1. underdense amorphous InGaZnO4 of density 5.24 g/cm³, O atom (bonded to 2 In, 1 Ga and 1 Zn; to 2 In and 1 Zn without the defect; 3.40 Å from the defect) at an O vacancy (charge +2; the missing O was bonded to 1 In, 1 Ga and 1 Zn; nearest metals Zn at 2.2 Å, Ga at 3.0 Å, Zn at 3.4 Å, In at 3.4 Å and Zn at 3.4 Å): r²SCAN (remark: such values missed their lab check; a learned potential made the glass; the structure isn't a minimum in HSE06; includes a lasting rearrangement of the glass) ¹⁷O quadrupolar coupling constant C_Q 5.69 MHz, asymmetry η_Q of the quadrupole coupling tensor 0.12